{"compound": "GaN(0001), with three Cl for every four top Ga atoms", "system": "etch step *GaCl2 + HF(g) → *GaCl2-F + H (on 1 N) (HF splitting its H-F bond), 1.05 nm² supercell", "method": "ωB97M-V//r2SCAN+rVV10", "remark": "not checked against measurements; other bonds change too; the polar slab has an unscreened field", "energy of the same dissociation (from the separated reactants to its lowest product found, which may be bonded otherwise than in the equation) [eV]": 0.45}
{"compound": "amorphous InGaZnO4 (6.9 OH/nm²)", "system": "etch step HBr(g) → Br (held as an anion, near the surface but with no covalent bond to it) + H (on 1 O) (HBr splitting its H-Br bond, starting over Ga and O), 1.16 nm² supercell", "method": "ωB97M-V//r2SCAN+rVV10", "remark": "not checked against measurements; one patch of a glass that a learned potential made; other bonds change too; the surface is metastable, as it has a lower form", "energy of the same dissociation (from the separated reactants to its lowest product found, which may be bonded otherwise than in the equation) [eV]": -2.09}